With PBE+D3(BJ), we obtain for monoclinic Ga5AlP2NAs3 [Pm] (remark: doubtful: it includes the strain energy of another functional's geometry) an energy of mixing from Ga5AlP3As3 and Ga5AlN3As3 in the Pm structure of 36.29 meV/atom.